{"compound": "TlCdRhF₆", "space_group": "P312", "method": "PET-MAD-S 1.6 (machine-learned potential)", "C44 [GPa]": 11.19, "ν_VRH": 0.375, "aggregate compressional wave velocity VP [km s⁻¹]": 2.965, "speed of sound (shear waves, polycrystal) [km s⁻¹]": 1.325, "Debye temperature from elastic constants [K]": 168.6}
{"compound": "Cd2Zn4S2TeSe3", "space_group": "C2", "system": "on the lattice of Mg2Zn4S2TeSe3", "method": "DFT-r2SCAN", "softest optical mode frequency at q = 0 (negative if unstable) [cm^-1]": 50.08, "direction-averaged optical dielectric constant": 6.383, "orientationally averaged refractive index in the long-wavelength limit": 2.526}